Simulation summary

Mg<sub>4</sub>HgSSe<sub>4</sub> (space group R3m, rhombohedral)
functional: DFT (PBEsol)
theoretical band gap: 0.8 eV

Sr<sub>5</sub>CaMg<sub>2</sub>Ag<sub>4</sub> (space group I4/mmm, tetragonal)
functional: DFT (r2SCAN)
mean density of states in a window of roughly ±0.4 eV centred on E<sub>F</sub>: 0.754 states/eV per atom
G<sub>H</sub>: 11.80 GPa
Young's modulus E in the Hill approximation: 30.93 GPa
elastic stiffness constant C<sub>11</sub>: 45.69 GPa
elastic stiffness constant C<sub>12</sub>: 17.41 GPa
elastic stiffness constant C<sub>13</sub>: 21.33 GPa

K<sub>2</sub>SnH<sub>6</sub> (space group Fm-3m, cubic)
functional: r²SCAN+SOC
volume per atom: 15 Å³/atom

Zr<sub>2</sub>InN (space group R-3m, rhombohedral)
functional: MACE-MPA-0 (machine-learned potential)
softest optical mode frequency at q = 0 (negative if unstable): 86.60 cm^-1